* missing O atom near the interface of a SiO2 film on GaN(1-100), distance to interface 2 = 0.7 Å, in a-SiO2, nearest neighbors 1 × Ga, 1 × Si: HISS (remark: one site in one model; not converged with the cell's size; the same calculation in HSE06 missed its lab check) defect transition level (+2/0) above E_V of GaN 1.84 eV